Computed values

crystal & case & theory & remark & result \\
\hline
amorphous In-Ga-Zn oxide (In:Ga:Zn = 1:1:2) & Zn atom (bonded to 4 O; 2.68 Å from the defect) at an O vacancy holding two H (charge +2; as one H on metal and a hydroxyl; the missing O was bonded to 2 In and 2 Zn; nearest metals Zn at 1.8 Å, In at 2.1 Å, In at 2.4 Å, Zn at 3.0 Å and Ga at 3.4 Å) & HSE06 on r²SCAN geometries & such values missed their lab check; a learned potential made the glass & ⁶⁷Zn quadrupole coupling C_Q (eQV_zz/h) 21.0 MHz \\
bare RuAl(110) & Cl atom (bonded to Al and 2 Ru of the surface; one of 3 alike) of reacted SiMeCl3 (split into CH3Si (on Al and Ru) and 3 × Cl (on Al and Ru)), coverage 1.00 per nm² & RPBE ΔSCF on r²SCAN+rVV10 geometries & its lab check passed, but had no case like this; other products may be lower & Cl 2p3/2 core-level binding energy (CLBE, Fermi-level reference, aligned to one measured peak) 198.93 eV \\
(100)-oriented copper with a clean surface & etch step CF4(g) → CF3 (on 1 Cu) + F (on 2 Cu) (CF4 breaking its C-F bond), A = 1.01 nm² per surface cell & r²SCAN+rVV10 & not checked against measurements & E$_{ads}$ before reaction (negative = bound) -0.21 eV; reaction energy relative to the separated reactants -0.52 eV \\
a-InGaZnO (In:Ga:Zn = 2:1:1) & In atom (neighbours O at 2.12, 2.13, 2.15, 2.16 and 2.28 Å; nearest metal In at 3.08 Å; 2.23 Å from the defect) at an O vacancy (charge +1; the missing O was bonded to 2 In and 1 Ga; nearest metals In at 1.9 Å, Ga at 2.2 Å, In at 2.2 Å, Zn at 3.8 Å and In at 3.9 Å) & LAK on r²SCAN geometries & a learned potential made the glass; this form is never the stable one in HSE06 & spin-up minus spin-down s-electron count in the atomic PAW sphere 0.002 electrons; α minus β p-electron population in the atom's PAW sphere 0.008 electrons; spin-up minus spin-down d occupation in the atom's PAW sphere 0.008 electrons \\
isolated neutral Ag–Pt atom pair & lowest electronic state found, unrestricted calculation & scalar-relativistic CCSD(T) & unlike r2SCAN's & number of spin-up minus spin-down electrons with the atoms 1.2 Å apart 5 \\
Ga-P bond oxidation by H$_{2}$O$_{2}$ + H$_{3}$O⁺ (aqueous, Ga(OH)$_{2}$(H$_{2}$O)-PH$_{2}$ cluster as a model for GaP) & extra explicit H2O: 3, etchant: 1 M and preassociated, oxidation: multistep & ωB97M-V/SMD//B3LYP-D4 & this method missed its lab check; includes the metal's uptake of water; the metal may hold too few waters & electronic energy of the pre-reaction complex with respect to the separated reactants -102.5 kJ/mol; electronic energy of the first intermediate relative to the separated reactants (with the bond whole and no new group other than water on the metal after the oxidant has split) -419.2 kJ/mol; ΔE(TS2, H transfer) relative to separated reactants -409.6 kJ/mol; electronic energy of the second intermediate relative to the separated reactants (with the bond whole and no new group other than water on the metal after the oxidant has split) -426.3 kJ/mol; relative electronic energy of TS3 (Ga–O bond forming, separated reactants = 0) -402.7 kJ/mol; electronic energy of the third intermediate relative to the separated reactants (with the bond whole and a new group other than water on the metal after the oxidant has split) -431.7 kJ/mol \\
amorphous In-Ga oxide (In:Ga = 2:1) & O atom (bonded to 2 In and 2 Ga; to 1 In and 2 Ga without the defect; 2.56 Å from the defect) at an O vacancy holding one H (charge +1; as H on metal; the missing O was bonded to 2 In and 1 Ga; nearest metals In at 2.0 Å, In at 2.1 Å, Ga at 2.8 Å, In at 3.1 Å and Ga at 3.2 Å) & HSE06 on r²SCAN geometries & such values missed their lab check; a learned potential made the glass; includes a lasting rearrangement of the glass & ¹⁷O C_Q 4.83 MHz \\
isolated neutral H–Ti atom pair & lowest-energy state found, with respect to the isolated atoms & scalar-relativistic ωB97M-V & not checked against measurements & interaction energy at a separation of 1.2 Å 0.540 eV; interaction energy at a separation of 1.3 Å -0.588 eV; interaction energy at a separation of 1.4 Å -1.330 eV \\